Computed values

Pd₂AsTe (001) surface (P2₁/c), 8.6 Å slab
functional: PET-OMat-S (machine-learned potential)
surface energy γ: 0.65 J/m2

Zr₂PtSi₂ (100) surface (P4/mbm), 6.3 Å slab
functional: r2SCAN meta-GGA
surface energy γ: 1.92 J/m2